Relaxed structures from a DFT study of the step F* + SiMe3* → SiMe3F (earlier: SiMe3F dissociates at its bond to F) on bare Mo(110)

They can include metastable forms, forms that only their symmetry keeps from distorting, and reference structures, such as a clean host or a free molecule. Many lattices were held, and may come from another functional. Learned potentials proposed many of the starting structures, and made any amorphous part.

A slab (3 C, 1 F, 9 H, 64 Mo and 1 Si atoms), relaxed in r2SCAN+rVV10 with the first 32 atoms held:
78
Lattice="10.8912 0 0 -3.6304 10.2683 0 0 0 21" pbc="T T F"
Mo 0.908 1.284 4.75
Mo 3.63 1.284 4.75
Mo 6.353 1.284 4.75
Mo 9.076 1.284 4.75
Mo 0 3.851 4.75
Mo 2.723 3.851 4.75
Mo 5.446 3.851 4.75
Mo 8.168 3.851 4.75
Mo -0.908 6.418 4.75
Mo 1.815 6.418 4.75
Mo 4.538 6.418 4.75
Mo 7.261 6.418 4.75
Mo -1.815 8.985 4.75
Mo 0.908 8.985 4.75
Mo 3.63 8.985 4.75
Mo 6.353 8.985 4.75
Mo 0 0 6.973
Mo 2.723 0 6.973
Mo 5.446 0 6.973
Mo 8.168 0 6.973
Mo -0.908 2.567 6.973
Mo 1.815 2.567 6.973
Mo 4.538 2.567 6.973
Mo 7.261 2.567 6.973
Mo -1.815 5.134 6.973
Mo 0.908 5.134 6.973
Mo 3.63 5.134 6.973
Mo 6.353 5.134 6.973
Mo -2.723 7.701 6.973
Mo 0 7.701 6.973
Mo 2.723 7.701 6.973
Mo 5.446 7.701 6.973
Mo 0.901 1.287 9.203
Mo 3.627 1.283 9.207
Mo 6.355 1.279 9.187
Mo 9.081 1.271 9.19
Mo 5.449 3.849 9.223
Mo 0.012 3.857 9.199
Mo 2.731 3.85 9.22
Mo 8.171 3.853 9.188
Mo -0.907 6.418 9.19
Mo 1.809 6.424 9.185
Mo 4.54 6.412 9.224
Mo 7.272 6.414 9.201
Mo -1.824 8.994 9.214
Mo 0.911 8.981 9.19
Mo 3.623 8.982 9.2
Mo 6.351 8.981 9.206
Mo 5.442 0.031 11.328
Mo 8.147 0.01 11.317
Mo 4.609 2.528 11.333
Mo 7.344 2.516 11.316
Mo 9.978 2.576 11.335
Mo 0.91 5.145 11.312
Mo 9.043 5.128 11.321
Mo 3.555 5.198 11.34
Mo 0.013 7.69 11.314
Mo 2.735 7.689 11.33
Mo 5.444 7.712 11.307
Mo 8.174 7.679 11.304
Mo -0.878 10.25 11.288
Mo 1.81 2.563 11.419
Mo 6.399 5.109 11.362
Mo 7.259 10.249 11.436
F 4.799 4.267 12.818
H 2.802 2.67 13.298
H 7.441 9.316 13.328
Si 0.262 1.757 13.537
C 1.99 2.429 14.036
C -3.411 10.179 14.053
H 1.853 3.356 14.597
H -2.513 9.958 14.637
H 2.473 1.679 14.671
H 8.973 2.221 14.682
H -0.9 3.67 14.664
H 6.591 10.025 14.67
C -0.893 2.585 14.788
H -0.543 2.352 15.802

A slab (3 C, 1 F, 9 H, 64 Mo and 1 Si atoms), relaxed in rev-vdW-DF2 with the first 32 atoms held:
78
Lattice="10.8912 0 0 -3.6304 10.2683 0 0 0 21" pbc="T T F"
Mo 0.908 1.284 4.75
Mo 3.63 1.284 4.75
Mo 6.353 1.284 4.75
Mo 9.076 1.284 4.75
Mo 0 3.851 4.75
Mo 2.723 3.851 4.75
Mo 5.446 3.851 4.75
Mo 8.168 3.851 4.75
Mo -0.908 6.418 4.75
Mo 1.815 6.418 4.75
Mo 4.538 6.418 4.75
Mo 7.261 6.418 4.75
Mo -1.815 8.985 4.75
Mo 0.908 8.985 4.75
Mo 3.63 8.985 4.75
Mo 6.353 8.985 4.75
Mo 0 0 6.973
Mo 2.723 0 6.973
Mo 5.446 0 6.973
Mo 8.168 0 6.973
Mo -0.908 2.567 6.973
Mo 1.815 2.567 6.973
Mo 4.538 2.567 6.973
Mo 7.261 2.567 6.973
Mo -1.815 5.134 6.973
Mo 0.908 5.134 6.973
Mo 3.63 5.134 6.973
Mo 6.353 5.134 6.973
Mo -2.723 7.701 6.973
Mo 0 7.701 6.973
Mo 2.723 7.701 6.973
Mo 5.446 7.701 6.973
Mo 0.901 1.286 9.199
Mo 3.627 1.284 9.203
Mo 6.354 1.279 9.182
Mo 9.081 1.27 9.185
Mo 2.731 3.848 9.215
Mo 0.013 3.856 9.194
Mo 5.448 3.852 9.216
Mo 8.17 3.854 9.181
Mo -0.906 6.418 9.186
Mo 1.811 6.423 9.182
Mo 4.541 6.412 9.217
Mo 7.271 6.413 9.196
Mo -1.824 8.993 9.209
Mo 0.912 8.981 9.187
Mo 3.624 8.981 9.195
Mo 6.352 8.982 9.201
Mo 5.442 0.026 11.323
Mo 8.149 0.008 11.312
Mo 4.611 2.532 11.324
Mo 7.34 2.517 11.309
Mo 9.972 2.58 11.321
Mo 0.91 5.145 11.307
Mo 9.048 5.129 11.317
Mo 3.555 5.195 11.336
Mo 0.015 7.689 11.31
Mo 2.734 7.691 11.326
Mo 5.448 7.711 11.302
Mo 8.174 7.68 11.297
Mo -0.883 10.251 11.283
Mo 1.812 2.561 11.411
Mo 6.398 5.107 11.351
Mo 7.258 10.25 11.431
F 4.788 4.278 12.839
H 2.808 2.664 13.291
H 7.431 9.308 13.324
Si 0.243 1.769 13.532
C 1.982 2.439 14.033
C -3.429 10.181 14.053
H 1.849 3.382 14.588
H -2.525 9.966 14.647
H 2.456 1.684 14.683
H 8.943 2.236 14.683
H -0.921 3.696 14.665
H 6.562 10.024 14.67
C -0.916 2.602 14.792
H -0.562 2.365 15.813

A slab (3 C, 1 F, 9 H, 64 Mo and 1 Si atoms), relaxed in PBEsol with the first 32 atoms held:
78
Lattice="10.8912 0 0 -3.6304 10.2683 0 0 0 21" pbc="T T F"
Mo 0.908 1.284 4.75
Mo 3.63 1.284 4.75
Mo 6.353 1.284 4.75
Mo 9.076 1.284 4.75
Mo 0 3.851 4.75
Mo 2.723 3.851 4.75
Mo 5.446 3.851 4.75
Mo 8.168 3.851 4.75
Mo -0.908 6.418 4.75
Mo 1.815 6.418 4.75
Mo 4.538 6.418 4.75
Mo 7.261 6.418 4.75
Mo -1.815 8.985 4.75
Mo 0.908 8.985 4.75
Mo 3.63 8.985 4.75
Mo 6.353 8.985 4.75
Mo 0 0 6.973
Mo 2.723 0 6.973
Mo 5.446 0 6.973
Mo 8.168 0 6.973
Mo -0.908 2.567 6.973
Mo 1.815 2.567 6.973
Mo 4.538 2.567 6.973
Mo 7.261 2.567 6.973
Mo -1.815 5.134 6.973
Mo 0.908 5.134 6.973
Mo 3.63 5.134 6.973
Mo 6.353 5.134 6.973
Mo -2.723 7.701 6.973
Mo 0 7.701 6.973
Mo 2.723 7.701 6.973
Mo 5.446 7.701 6.973
Mo 0.9 1.286 9.172
Mo 3.625 1.285 9.181
Mo 6.354 1.279 9.158
Mo 9.083 1.268 9.163
Mo 0.015 3.856 9.172
Mo 2.732 3.85 9.189
Mo 5.45 3.851 9.191
Mo 8.171 3.854 9.157
Mo -0.906 6.417 9.162
Mo 1.811 6.423 9.159
Mo 4.541 6.413 9.193
Mo 7.272 6.414 9.172
Mo -1.826 8.994 9.188
Mo 0.91 8.982 9.164
Mo 3.624 8.981 9.172
Mo 6.35 8.981 9.176
Mo 5.447 7.714 11.249
Mo 8.175 7.678 11.245
Mo -0.883 10.251 11.231
Mo 5.443 0.027 11.266
Mo 8.147 0.01 11.259
Mo 4.613 2.535 11.271
Mo 7.339 2.518 11.256
Mo 9.966 2.581 11.27
Mo 0.912 5.146 11.255
Mo 6.398 5.105 11.295
Mo 9.047 5.129 11.262
Mo 3.561 5.193 11.282
Mo 0.015 7.689 11.254
Mo 2.733 7.69 11.269
Mo 1.809 2.561 11.368
Mo 7.255 10.249 11.385
F 4.797 4.286 12.76
H 2.835 2.651 13.169
H 7.423 9.271 13.197
Si 0.26 1.746 13.437
C 2 2.409 13.912
C -3.409 10.158 13.926
H 2.485 1.641 14.539
H 1.875 3.34 14.488
H -2.492 9.93 14.495
H 8.978 2.199 14.606
H -0.886 3.659 14.589
H 6.596 10.002 14.563
C -0.879 2.564 14.714
H -0.519 2.322 15.731
